Simulation summary

Calculations on cubic Mg$_3$Er [#221] with PBEsol, quasi-harmonic to first order yield an average linear thermal expansion coefficient at 300 K (PBEsol) of 17.1 10⁻⁶/K, an average linear thermal expansion coefficient from 300 to 1000 K calculated with PBEsol of 17.9 10⁻⁶/K, an average Grüneisen parameter at 300 K (PBEsol) of 1.29 and a PBEsol thermal pressure coefficient at 300 K of 2.13 MPa/K.
Calculations on hexagonal tantalum diboride with PBEsol, quasi-harmonic to first order yield an average linear thermal expansion coefficient at 300 K (PBEsol) of 6.4 10⁻⁶/K, an average linear thermal expansion coefficient from 300 to 1000 K calculated with PBEsol of 8.0 10⁻⁶/K and an average Grüneisen parameter at 300 K (PBEsol) of 1.93. In experiments on TaB2 (P6/mmm), the linear thermal expansion coefficient is 8.46 10⁻⁶/K (hexagonal).
With PBEsol, quasi-harmonic to first order, we obtain for cubic Bi$_3$Sr$_4$ [#220] an average linear thermal expansion coefficient at 300 K (PBEsol) of 19.1 10⁻⁶/K, an average Grüneisen parameter at 300 K (PBEsol) of 1.56 and a PBEsol thermal pressure coefficient at 300 K of 1.79 MPa/K.
With PBEsol, quasi-harmonic to first order, we obtain for tetragonal Ag$_2$YbSi$_2$ [#139] an average linear thermal expansion coefficient at 300 K (PBEsol) of 14.0 10⁻⁶/K, an average linear thermal expansion coefficient from 300 to 1000 K calculated with PBEsol of 14.8 10⁻⁶/K and an average Grüneisen parameter at 300 K (PBEsol) of 1.85.
Calculations on orthorhombic Mn$_2$ThB$_6$ [#71] with PBEsol, quasi-harmonic to first order yield an average linear thermal expansion coefficient at 300 K (PBEsol) of 5.1 10⁻⁶/K, an average linear thermal expansion coefficient from 300 to 1000 K calculated with PBEsol of 6.9 10⁻⁶/K, an average Grüneisen parameter at 300 K (PBEsol) of 1.28 and a PBEsol thermal pressure coefficient at 300 K of 3.79 MPa/K.
Calculations on hexagonal SnPd$_2$Dy [#194] with PBEsol, quasi-harmonic to first order yield an average linear thermal expansion coefficient at 300 K (PBEsol) of 11.7 10⁻⁶/K, an average linear thermal expansion coefficient from 300 to 1000 K calculated with PBEsol of 12.0 10⁻⁶/K, an average Grüneisen parameter at 300 K (PBEsol) of 2.01 and a PBEsol thermal pressure coefficient at 300 K of 4.19 MPa/K.
Calculations on hexagonal ThB$_2$ (thorium diboride) [#191] with PBEsol, quasi-harmonic to first order yield an average linear thermal expansion coefficient at 300 K (PBEsol) of 6.2 10⁻⁶/K, an average linear thermal expansion coefficient from 300 to 1000 K calculated with PBEsol of 7.8 10⁻⁶/K and an average Grüneisen parameter at 300 K (PBEsol) of 1.25.
With PBEsol, quasi-harmonic to first order, we obtain for hexagonal Bi$_3$Zr$_5$P [#193] an average linear thermal expansion coefficient at 300 K (PBEsol) of 10.3 10⁻⁶/K, an average linear thermal expansion coefficient from 300 to 1000 K calculated with PBEsol of 10.6 10⁻⁶/K, an average Grüneisen parameter at 300 K (PBEsol) of 1.73 and a PBEsol thermal pressure coefficient at 300 K of 3.21 MPa/K.